Computed values

When the etch step (*O)Si(OH)3 + H2O(g) → *OH + Si(OH)4(g) (H2O breaking the last Si-O back bond, with a neighbouring group of the surface as the proton's relay; once the site has reacted with 2 H2O) on α-quartz SiO2(10-10) with 7.6 vicinal silanols per nm² (1.31 nm² cell) is calculated with r²SCAN+rVV10, the product-state O-H distance, shorter of the two newly formed bonds is 0.97 Å and the length of the longer of the two newly formed O-H bonds in the product is 0.97 Å.